First-principles data

Q: What does HSE06+D3(BJ) give for an O vacancy near the interface of amorphous Al2O3 on monolayer WSe2 (3.2 Å into the amorphous Al2O3 from interface 1, total charge +1, reaction: H in the O vacancy → the vacancy + H on a nearby anion) (remark: one path at one site in one model; an end point may not be fully relaxed; may include a change elsewhere in the stack; the path dips below its end; not checked against measurements)?
A: The ΔE = E_final − E_initial is 2.23 eV.

Task: estimate the LC-ωPBE result for a near-interface Ge dangling-bond defect backed by one Ge and two Si at SiO2 on relaxed Si0.75Ge0.25(001) (0.9 Å into the Si0.75Ge0.25 from interface 1, total charge 0, reaction: Ge• + HCl → Ge-Cl + H) (remark: one path at one site in one model; the released atom ends up bonded, not free; an end point may not be fully relaxed; the path dips below its start; the path dips below its end; the products have a lower arrangement; not checked against measurements).
Answer: ΔE = E_final − E_initial -0.22 eV

Task: estimate the HISS result for a regular O atom near the interface of Si4O5N2 on Si(001) (0.6 Å into the Si from interface 2, total charge +1, reaction: H in a bond of the channel → H on the interface's O) (remark: one path at one site in one model; an end point may not be fully relaxed; the path dips below its end; the reactants have a lower arrangement; not checked against measurements).
Answer: ΔE = E_final − E_initial 0.14 eV

Q: What does HISS give for an O vacancy near the interface of SiO2 on Si(001) (model 3) (0.9 Å into the Si from interface 1, total charge 0, reaction: among the atoms of Si-Si + NH3, a step that breaks N-H and forms Si-H) (remark: one path at one site in one model; not checked against measurements)?
A: The ΔE = E_final − E_initial is -0.53 eV.

Task: estimate the r2SCAN meta-GGA result for a dangling bond on an As atom bonded to one Al, one Ga and one In, near the interface of Al2O3 with As-terminated In0.5Ga0.5As(001) (1.1 Å into the In0.5Ga0.5As from interface 1, the upper As-terminated (001) face of In0.5Ga0.5As against Al2O3, total charge 0, reaction: among the atoms of As• + NH3, a step that breaks As-As and N-H and forms As-H and As-N) (remark: one path at one site in one model; not checked against measurements).
Answer: ΔE = E_final − E_initial 0.70 eV

Q: What does RPBE give for a Ga dangling bond back-bonded to three N atoms near the interface of SiO2 on the polar faces of Al0.25Ga0.75N (0.6 Å into the Al0.25Ga0.75N from interface 1, the metal face, (0001), of Al0.25Ga0.75N against SiO2, total charge 0, reaction: among the atoms of Ga-H + H2O, a step that breaks Ga-H and O-H and forms Ga-O and H-H) (remark: one path at one site in one model; not checked against measurements)?
A: The ΔE = E_final − E_initial is 0.75 eV.

Q: What does RPBE give for HfO2/Si(001) interface with a nearby oxygen vacancy (6.5 Å into the amorphous HfO2 from interface 1, the upper (001) face of Si against HfO2, total charge 0, reaction: the O vacancy + H2 → 2 H on its cations) (remark: one path at one site in one model; the start was held apart, and is no minimum; the H2 is bound to the site; not checked against measurements)?
A: The ΔE = E_final − E_initial is -1.77 eV.

Task: estimate the r2SCAN meta-GGA result for Ge_2Si≡Ge• near SiO2 on relaxed Si0.25Ge0.75(001) (0.5 Å into the Si0.25Ge0.75 from interface 2, total charge +1, reaction: Ge-H → bare Ge + H in a nearby bond) (remark: one path at one site in one model; a carrier stays in the bands, so the reacting atoms have another charge; the same calculation in HSE06 missed its lab check).
Answer: ΔE = E_final − E_initial 1.37 eV